We ran r2SCAN ΔSCF on r2SCAN+rVV10 geometries on a surface N atom (bonded to 3 Si; 2.0 Å below the adsorbate-free surface's top heavy atom; N-Si 1.74 to 1.77 Å; one of 2 alike) beside reacted SiH4 (split into SiH3 (on N) and H (on Si)) on bare β-Si3N4(10-10) (coverage 0.76 per nm²) (remark: its lab check passed, but had no case like this; other products may be lower) and found that its N 1s BE (vs. E_vac of the adsorbate-free surface, one-point calibration to experiment) is 403.25 eV, its nitrogen 1s core-electron binding energy shift (ΔCEBE) from the same level in the substrate is -0.26 eV, its initial-state N 1s chemical shift referenced to the substrate signal is -0.11 eV and its N 1s final-state shift vs. the substrate line is -0.15 eV.

When an N atom (in C10H30N5Ta; bonded to 2 C and Ta, and to Hf of the surface; N-C 1.48 Å, N-Ta 2.70 Å, N-surface Hf 2.25 Å) of reacted Ta(NMe2)5 (split into C8H24N4Ta (on Hf and O) and C2H6N (on Hf)) on bare, unpassivated (001) surface of the monoclinic polymorph of HfO2 (coverage 0.95 × 10¹⁴ cm⁻²) is calculated with HSE06 ΔSCF on r2SCAN+rVV10 geometries (remark: its lab check passed, but had no case like this; the surface is metastable, as it has a lower form; includes a rearrangement of the slab; other products may be lower), the N 1s BE (vs. E_vac of the adsorbate-free surface, one-point calibration to experiment) is 402.97 eV.

We ran r2SCAN ΔSCF on r2SCAN+rVV10 geometries on an N atom (in C11H24N3Zr; bonded to 2 C and Zr; N-C 1.44 to 1.45 Å, N-Zr 2.02 Å) of reacted ZrCp(NMe2)3 (turned into C11H24N3Zr (with H from the slab, on O)) on hydroxylated anatase TiO2(001) surface (4.7 terminal OH/nm²) (coverage 0.78 × 10¹⁴ cm⁻²) (remark: its lab check passed, but had no case like this; the real surface's full reconstruction is left out; other products may be lower) and found that its N 1s BE (vs. E_vac of the adsorbate-free surface, one-point calibration to experiment) is 402.85 eV.

We ran HSE06 ΔSCF on r2SCAN+rVV10 geometries on an N atom (bonded to 2 C and Zr, and to Si of the surface) of intact adsorbed Zr(NMe2)4 on (101) facet of SiO2 in the α-cristobalite phase capped with 4.9 F per nm² (coverage 0.61 × 10¹⁴ cm⁻²) (remark: its lab check passed, but had no case like this; at best metastable, as a reacted form is lower) and found that its N 1s BE (vs. E_vac of the adsorbate-free surface, one-point calibration to experiment) is 405.38 eV.